Q: What does DFT (PBE) give for Co$_{6}$AgIr (P$\bar{6}$m2, #187) (1 + 1 superlattice)?
A: The enthalpy of formation is 0.15 eV/atom.

Q: What does vdW-DF-cx give for TiAlW$_{4}$ (Cmmm, #65) (1 + 1 superlattice) (remark: doubtful: it includes the strain energy of another functional's geometry)?
A: The enthalpy of formation is -0.01 eV/atom.

Task: estimate the DFT (PBE) result for ordered NiSi$_{0.25}$Ge$_{0.75}$ (Pm, #6).
Answer: enthalpy of formation -0.35 eV/atom

Task: estimate the DFT (PBE) result for HfZrNbNiSi$_{4}$ (P1, #1) (2 + 2 superlattice).
Answer: enthalpy of formation -0.56 eV/atom